First-principles data

At the r2SCAN level, La2Rh3As [R-3m] shows a cell volume per atom of 18.9 Å³ per atom.
At the r2SCAN level, Ce2 N6 Np1 U1 [P2_1/c, monoclinic] shows a cell volume per atom of 14.7 Å³ per atom.
According to r2SCAN+U, Ca3 Ni2 O6 [I4/mmm, tetragonal] has a cell volume per atom of 11.8 Å³ per atom.
According to r2SCAN, MnCu6Ge2 [C2/m] has a cell volume per atom of 13.4 Å³ per atom.
According to r2SCAN, C2 Cs1 Gd1 O6 [P-1, triclinic] has a cell volume per atom of 14.3 Å³ per atom.
At the r2SCAN+U level, Mg1 O12 V3 Y4 [P-1, triclinic] shows a cell volume per atom of 11.2 Å³ per atom.
At the r2SCAN level, Ge1 Mn3 Ti2 [P6_3/mmc, hexagonal] shows a cell volume per atom of 14.2 Å³ per atom.
At the r2SCAN level, Ta3Si [P42/n] shows a cell volume per atom of 16.8 Å³ per atom.
According to r2SCAN, Cr5MnRh6 [Cmmm] has a cell volume per atom of 13.6 Å³ per atom.
At the r2SCAN level, Al1 Ni2 Ti2 [P4_2/mnm, tetragonal] shows a cell volume per atom of 13.8 Å³ per atom.
At the r2SCAN level, Ce1 Li2 Se4 Th1 [P2/m, monoclinic] shows a cell volume per atom of 24.8 Å³ per atom.
According to r2SCAN, Ni3Zn3Ga [R-3m] has a cell volume per atom of 12.9 Å³ per atom.
At the r2SCAN level, Ca1 Ni1 S3 U1 [Cmcm, orthorhombic] shows a cell volume per atom of 20.3 Å³ per atom.
At the r2SCAN level, Li4Mn3TaS8 [R-3m] shows a cell volume per atom of 16.9 Å³ per atom.
At the r2SCAN level, MnIr2Al8 [Immm] shows a cell volume per atom of 14.8 Å³ per atom.
At the r2SCAN level, Cd1 O6 Pt1 Rh2 [Cmmm, orthorhombic] shows a cell volume per atom of 11.4 Å³ per atom.